DFT results

| Formula | System | Functional | Remark | Result |
|---|---|---|---|---|
| N substituting for O near the a-Al₂O₃/a-InGa₃Zn₂O₈ interface | a-Al₂O₃ side, 1.8 Å from interface 1, local coordination 2 Al + 1 Ga | HISS | one site in one model; includes a wider rearrangement of the stack; not converged with the cell's size; the same calculation in HSE06 missed its lab check | +3/+2 CTL referenced to the VBM of amorphous InGa₃Zn₂O₈ 1.58 eV |
| an O vacancy with 2 N in place of 2 O beside it near the interface of amorphous HfO2 on amorphous InGa3Zn2O8 | 0.2 Å into the amorphous HfO2 from interface 1 | r²SCAN | one site in one model; a metastable level in HSE06; the glass itself may hold the carrier; a lower electronic state wasn't relaxed; a nearby site is lower; a lower state of another sort isn't counted; includes a wider rearrangement of the stack; the same calculation in HSE06 missed its lab check | +5/+4 CTL referenced to the VBM of amorphous InGa₃Zn₂O₈ 0.65 eV |